HSE gives a 2D form of HfBr₂ an electron affinity of 3.4 eV.